Computed values

crystal  symmetry  functional  result
RuNi  #221  r2SCAN  crystal density 10.97 g/cc; mean nearest-neighbour distance 2.504 Å; lattice parameter along the a axis 2.892 Å; mean bond length between the Ru site and its 8 nearest neighbours 2.504 Å
Nb2Co3Si  P63/mmc  r2SCAN  crystal density 8.604 g/cc; mean nearest-neighbour distance 2.466 Å; lattice parameter along the a axis 4.819 Å; mean bond length between the Nb site and its 16 nearest neighbours 2.810 Å